{"formula": "GaN (gallium nitride)", "case": "Fe(Ga)–Sn(Ga) complex, charge +1, spin 5/2, about Cs symmetry, nucleus: Ga with 4 N at 1.92 to 1.97 Å, 3.23 Å from the atom with the most spin, mean of 2 alike", "xc": "hybrid DFT (HSE06)", "remark": "the sign means little, as η is near 1", "⁶⁹Ga quadrupole coupling constant [MHz]": 10.1, "electric field gradient asymmetry parameter": 0.95}